According to r2SCAN, on the structure from r2SCAN, Ga2S3 in C2/m has an ion-clamped dielectric constant from the r2SCAN meta-GGA of 7.33. Measurements on Ga2S3 (γ, F-43m) find an electronic permittivity of 5.8 (298 K, infrared reflectivity). According to r2SCAN, on the structure from HSE06, NaPS3 in R-3, No. 148 has an ion-clamped dielectric constant from the r2SCAN meta-GGA of 6.91. According to r2SCAN, on the structure from r2SCAN, Be2PdS3 in P4_2/mmc, No. 131 has an ion-clamped dielectric constant from the r2SCAN meta-GGA of 7.33. At the r2SCAN, on the structure from r2SCAN+rVV10 level, LaH(CN2) in P21/m shows an ion-clamped dielectric constant from the r2SCAN meta-GGA of 4.77. According to r2SCAN, on the structure from r2SCAN+rVV10, Cs2WO4 in C2/m, No. 12 has an ion-clamped dielectric constant from the r2SCAN meta-GGA of 2.74. At the r2SCAN, on the structure from r2SCAN level, Li3BN2 in C2/m, No. 12 shows an ion-clamped dielectric constant from the r2SCAN meta-GGA of 3.62.